DFT results

1. Ru(0001) surface covered by a quarter monolayer of oxygen on hcp sites in a (2×2) pattern, reaction HfCl4 → HfCl3* + Cl* at a full inhibitor layer of aniline (bound by aniline → C6H6N* + ½ H2; 4.0 per nm²), 1.76 nm² periodic slab model: optB88-vdW//r2SCAN+rVV10 (remark: not checked against measurements; an inhibitor lifts off the surface, over an unknown barrier; includes a rearrangement of the surface; the inhibitors move aside, over an unknown barrier; the top may be a constrained point on the way into the layer) TS energy relative to separated reactants 0.53 eV, change in transition-state energy due to the inhibitor (inhibited − uninhibited, most favorable site on each) 2.44 eV
2. bare TiN(100), H2 adsorbed on a full inhibitor layer of 1-hexyne (bound by BuCCH → C6H9* + ½ H2; 5.6 per nm²), 1.78 nm² cell: RPBE//r2SCAN+rVV10 (remark: r2SCAN+rVV10 missed its lab check on layers' densities and losses) molecular E$_{ads}$, negative for exothermic adsorption 0.06 eV